First-principles data

TASK run on a Si vacancy near the interface of SiO2 on the polar faces of 4H-SiC, 6.4 Å into the 4H-SiC from interface 2, the C face, (000-1), of 4H-SiC against SiO2, at a site bonded to 4 C (remark: one site in one model; shallow levels aren't counted; the defect moves or rebonds away from this site) finished: q(E_F = E_VBM), 4H-SiC = 2 e, q(E_F = E_C), 4H-SiC = -4 e